First-principles data

Formula	Case	Theory	Nearest-neighbour S–Ru spacing (minimum) [Å]	net atomic charge of the S solute from Bader analysis [e]	Additional expansion perpendicular to the boundary plane vs. the clean boundary [Å]
S at the (11-22)[1-100] symmetric tilt grain boundary in hcp Ru	substituting for Ru, 4.23 solute atoms per nm²	r2SCAN meta-GGA	2.37	-0.56	-0.02